{"compound": "an O vacancy with added N near the interface of amorphous HfO2 on amorphous In2O3", "system": "2.4 Å into the amorphous In2O3 from interface 1", "method": "HISS", "remark": "one site in one model; a lower structure may be missing; includes a wider rearrangement of the stack; not checked against measurements", "E_bind of N (isolated-atom reference, positive = stable against loss of the atom), EF at the amorphous In₂O₃ VBM [eV]": 8.44, "E_bind of N (isolated-atom reference, positive = stable against loss of the atom), EF at mid-gap of amorphous In₂O₃ [eV]": 3.99}
{"compound": "bare Co(0001)", "system": "ordered monolayer of the phosphonic acid C10H6F17O3P (R-PO(OH)2 → RPO3* + H2, R = 1H,1H,2H,2H-perfluorodecyl)", "method": "rev-vdW-DF2", "remark": "not checked against measurements; a small difference, which magnifies errors", "ΔE_rxn per additional molecule for a coverage change from 2.72 to 3.17 nm⁻² (exothermic if negative) [eV]": -2.0, "ΔE_rxn per additional molecule for a coverage change from 3.17 to 3.81 nm⁻² (exothermic if negative) [eV]": -2.2}